Calculations on the third transition state in the aqueous cleavage of the W-O bond of WO2(OH)-OWO2OH (a cluster model of WO3) by HO2⁻ (keeping its O-O bond) (3 further explicit waters, etchant at 1 mol/L, a path on which the metal first binds the new group; at this point: W-O breaks) with B3LYP-D4/C-PCM yield a W–O distance to the leaving group of 3.009 angstrom and a magnitude of the unstable-mode frequency of 60 cm⁻¹.
Calculations on MoCl5 adsorbed on clean (110)-oriented NiAl surface (surface cell area 0.92 nm², p = 10 Pa) with transition-state theory on r2SCAN+rVV10 (remark: not checked against measurements) yield a log10 of the equilibrium site occupancy (fraction of sites) by the intact molecule at 250 °C, neglecting reactions of 0.0.
With r2SCAN+rVV10, we obtain for Ge-substituted α-PbO2-type TiO2 (2 Ge_Ti per 8 f.u.) (single quasirandom atomic arrangement, relaxed to σ_ij = 0) (remark: this method missed its lab check; these methods wrongly put other TiO2 phases below rutile; the α-PbO2-type cell's phonons weren't tested) an energy relative to rutile of -32.1 meV per formula unit.
Calculations on Ag on C's site in 3C-SiC [F-43m] with DD-RSH-CAM (remark: a further charge may be stable) yield a highest stable charge state of 3 e and a q_min (lowest stable charge state) of 0.00 e.
Calculations on HfO2:Sr (Pca2₁, 6.25% cation-site substitution, 3.12% of O sites vacant for charge balance) ((001) growth plane, -2% biaxial strain, disorder represented by a single quasi-random Hf30Sr2O62 supercell) with HSE06 on r2SCAN+rVV10 geometries (remark: not checked against measurements) yield a computed electronic band gap (counting any defect levels) of 5.27 eV.
With RPBE, we obtain for P on the Al site at the coincidence interface between RuAl(110) and Si-terminated 3C-SiC(111) (one impurity atom per 1.64 nm², near-coincidence match of 13:20 surface cells, in-plane rotation 16.1°, misfit accommodated by straining SiC 0.8% and -1.3%) (remark: the same calculation in r2SCAN missed its lab check; an idealized interface, with no sites tried inside the SiC) a Rice-Wang change in work of separation per solute atom, solute on the RuAl fracture surface (negative if embrittling) of -0.20 eV.
Calculations on the formation of RhCl(CO)* and CO* from RhCl(CO)2* on rhodium (111) precovered with CH3 at an areal density of 6.0 × 10¹⁴ cm⁻² (supercell area of 1.01 nm²) with optB88-vdW//rev-vdW-DF2 (remark: the same calculation in rev-vdW-DF2 missed its lab check on clean surfaces' barriers; the barrier may be too high, as the path starts above the reactants' lowest state; the layer rearranges into a higher form than its reference, and a lower one may exist; the search may have missed a lower arrangement of the layer) yield a barrier height from the adsorbed reactant to the transition state of 0.29 eV, an apparent activation energy relative to the gas-phase reactant of -2.84 eV and a transition-state destabilisation relative to the clean surface, both energies referenced to the gas (positive = less stable) of 0.42 eV.
With RPBE//r2SCAN+rVV10, we obtain for the reaction La* + 3 Cl* + CH4(g) → La vacancy + LaCl2(CH3)(g) + HCl(g) at a top La atom (originally bonded to 8 Cl) on (10-10) LaCl3 (1.96 nm² supercell) (remark: r2SCAN+rVV10 missed its lab check on which materials etch) an energy of the overall reaction per atom removed of 4.86 eV.
Calculations on Ge at a substitutional site (Ge_Si) in Si (charge q = 0, n_def = 1×10²⁰ cm⁻³) with PBEsol (partly with r2SCAN force constants) + T-matrix and Boltzmann transport (remark: the same calculation in r2SCAN missed its lab check) yield a lattice thermal conductivity at 300 K with a boundary scattering length of 20 nm of 12.7 W m⁻¹ K⁻¹, a lattice thermal conductivity at 300 K with a boundary scattering length of 100 nm of 25.3 W m⁻¹ K⁻¹ and a lattice thermal conductivity at 300 K with a boundary scattering length of 1000 nm of 43.2 W m⁻¹ K⁻¹.
Calculations on the fcc Cu Σ5(310)[001] symmetric tilt grain boundary with substitutional Sb (40-site bicrystal (narrowest width 3.6 Å, GBs 12 Å apart) with one Sb per 0.20 nm² of GB, stretched normal to the GB plane at 0 K with the lateral cell vectors frozen, strain defined with respect to the clean GB cell's length) with DFT-r2SCAN yield a distance between the Cu-Cu neighbours that the load stretches most (at 0% strain) of 2.54 Å and a radius of the largest cavity at a strain of 0%, from its centre to the nearest nucleus of 2.0 angstrom.
With RPBE on r2SCAN+rVV10 geometries, we obtain for one tin atom on free-standing monolayer 1H-MoS2 with one molybdenum vacancy (remark: the same calculation in r2SCAN+rVV10 missed its lab check) an E_ads at the most favorable site, referenced to the isolated atom, positive for binding of 4.23 eV, a transition-state energy relative to the isolated atom, for passage through the sheet of -2.61 eV, a ΔE at the most stable site, relative to an adatom on the defect-free sheet of -3.59 eV and a transition-state energy of through-layer migration, adatom on the pristine layer as reference of -1.98 eV.
Calculations on Mo/1H-MoTe2 free-standing monolayer with one Te2 double vacancy, both Te atoms of a column removed (one Mo atom) with r2SCAN+rVV10 (remark: not checked against measurements; the top is a crossing of two electronic states; leaving the opening costs more) yield a cross-layer diffusion barrier starting at the landing site of 0.83 eV.
Calculations on SiMe4 adsorbed on fluorinated β-Ga2O3(010), with 2.9 terminal F and 8.7 bridging F per nm² (molecularly adsorbed at 0.73 per nm²) with r2SCAN+rVV10 (remark: the surface is metastable, as it has a lower form; a bond of the surface opens) yield an adsorption-induced deformation energy of the surface of 1.05 eV, an adsorbate distortion energy of 0.70 eV, an interaction energy of the deformed adsorbate and surface of -2.59 eV and a ΔE_c,nl on adsorption (nonlocal dispersion term) of -0.37 eV.
Calculations on the reaction [C6H5N]H* + MoO2Cl2 → [C6H5N]MoO2Cl* + HCl at a full inhibitor layer of aniline (bound by aniline → C6H6N* + ½ H2; 2.6 per nm²) on pristine Mo(110) (surface cell area 1.54 nm²) with optB88-vdW//r2SCAN+rVV10 (remark: not checked against measurements) yield a transition-state energy relative to the separated reactants of 0.48 eV, a reaction energy from the separated reactants to the adsorbed products of -0.44 eV and a ΔE, separated reactants → separated products of 0.11 eV.
With PBEsol on HSE06 geometries, we obtain for a Mg substitutional on Si (Mg_Si) in α-quartz SiO2 (charge -1, spin 1/2, about C1 symmetry, nucleus: Mg with 4 O at 1.84 to 2.01 Å, part of the defect, 2.01 Å from the atom with the most spin) (remark: HSE06, which gave the structure, may spread the hole too far) a ²⁵Mg NQCC of 15.2 MHz and a Voronoi spin population of the atom of -0.006 electrons.
Calculations on a Si vacancy defect (v_Si) in β-Si3N4 (net spin moment: 1 μB for charge -1, 0 μB for charge -2) with DD-r2SCAN + one-dimensional multiphonon theory with HSE06 coupling (remark: from an extrapolated curve; other routes probably dominate; such values missed their lab check badly, and real capture can be far faster) yield a σ_p(T = 300 K) for direct multiphonon capture of a hole at a defect of charge -2 of 2.5e-16 cm².
With RPBE, we obtain for atomic O adsorbed on bare Ta(110) (coverage 0.81 per nm²) a shortest O_ads–Ta_surf bond distance of 2.06 angstrom.
Calculations on a surface O atom (bonded to H and Zn; accepting 2 H bonds from O; level with the surface's top heavy atom; one of 4 alike) of hydroxylated wurtzite ZnO(10-10), with 3.0 terminal OH, 3.0 bridging OH and 3.0 H2O per nm² with PBEsol ΔSCF on r2SCAN+rVV10 geometries yield an O 1s core ionization energy (vacuum-level reference, calibrated using one measured peak) of 536.18 eV and a XPS chemical shift of O 1s from the substrate component of 1.14 eV.
Calculations on Fe on Sn's site in rutile SnO2 [P42/mnm] (charge -1, spin 5/2, about D2h symmetry, nucleus: Sn with 6 O at 2.03 to 2.08 Å, 3.69 Å from the atom with the most spin, mean of 8 alike) with PBEsol on HSE06 geometries (remark: the isotropic part lacks core polarization) yield a ¹¹⁹Sn isotropic hyperfine parameter of -32.4 MHz and an anisotropic ¹¹⁹Sn hyperfine coupling constant b (A∥ = a + 2b) of -1.35 MHz.
With LAK on r2SCAN geometries, we obtain for an O atom (bonded to 2 In and 2 Zn; 3.45 Å from the defect) at interstitial H (charge +1; as a hydroxyl; nearest metals In at 2.3 Å, In at 2.5 Å, In at 2.6 Å, Ga at 2.6 Å and In at 3.2 Å) in a-In–Ga–Zn–O with cation ratio In:Ga:Zn = 5:1:3 (remark: such values missed their lab check; a learned potential made the glass) a ¹⁷O quadrupole coupling constant (C_Q) of -1.88 MHz.
With r2SCAN+rVV10, we obtain for a free-standing HfO2 slab (parent phase: monoclinic P21/c, orientation: (-111), cation layers: 5) (surface oxygen replaced by fluorine (2 F per O), 4 O exchanged per side per 44 Å²) (remark: not checked against measurements) a mean bond length of F bound to 3 cations (inside the film) of 2.29 Å and a mean Bader charge of F bound to 3 cations (inside the film) of -0.79 e.
Calculations on the gas-phase dissociative electron attachment e⁻ + TaF4(NHMe) → TaF3(NHMe)⁻ + F with B2GP-PLYP-D3(BJ)//ωB97X-D3(BJ) (remark: not checked against measurements) yield a thermochemical threshold at 0 K of 4.87 eV.
Calculations on an N atom (in C11H24N3Zr, which has no bond to the surface; bonded to H, 2 C and Zr) of reacted ZrCp(NMe2)3 (turned into C11H24N3Zr (with H from the slab, with no bond to the surface)) on Ru(0001)-(1×1)-H with H in all fcc hollows (surface coverage 0.99 nm⁻²) with PBEsol ΔSCF on r2SCAN+rVV10 geometries (remark: not checked against measurements; other products may be lower; the hole is probably overscreened in this small cell; a charge-transfer final state, so the main line may lie higher) yield a N 1s BE shift (adsorbate-free surface WF added, ref. N bonded to 2 C and Zr in ZrCp(NMe2)3 gas) of 2.57 eV.
With r2SCAN+rVV10, we obtain for pseudomorphic Mo on clean Ta-terminated θ-TaN(0001) (1 ML) (remark: the slab's magnetism may be an artefact) a work function of 4.53 eV, a shortest bond from the contact layer to a substrate Ta atom of 2.60 angstrom, a QTAIM (Bader) charge per atom of the first layer of -0.26 e, an abs(μ_spin) per atom (Hirshfeld, top layer) of 0.00 Bohr magnetons and a surface-layer d-band centre with respect to the Fermi level of 0.15 eV.